Simulation summary

compound; space group; system; theory; remark; result
BiSbO4; P-4m2; at 5 GPa; optB88-vdW; -; calculated band gap Eg 0.00 eV
Pb3ZrTi2O9; Pm; uniaxial [010] strain of -1%; DFT-PBEsol; doubtful; CBM effective mass 1.02 m0
SrZrSi2; Amm2; -; MACE-MPA-0 (machine-learned potential); -; enthalpy of formation -0.42 eV atom⁻¹
VSnSSe3; P3m1; -; r2SCAN+rVV10; -; calculated band gap Eg 0.00 eV